Computed values

| Crystal | System | Functional | Remark | BE(Ge 3d5/2) relative to E$_{vac}$ of the surface prior to adsorption (single-line experimental calibration) [eV] | Ge 3d5/2 relative binding energy (substrate line set to zero) [eV] | ΔBE_initial(Ge 3d5/2) vs. substrate peak [eV] | Final-state relaxation term in BE(Ge 3d5/2) − BE(substrate Ge 3d5/2) [eV] |
|---|---|---|---|---|---|---|---|
| bare Ge(100) p(2×2) surface with tilted dimers | surface Ge atom (bonded to 3 Ge, and to F of the adsorbate; 0.4 Å below the adsorbate-free surface's top heavy atom) beside reacted SF4 (split into F2S (on Ge) and 2 × F (on Ge)), coverage 0.78 per nm² | r2SCAN ΔSCF on r2SCAN+rVV10 geometries | its lab check passed, but had no case like this; a 3p hole stands in for the 3d one; other products may be lower | 34.14 | 0.34 | 0.08 | 0.26 |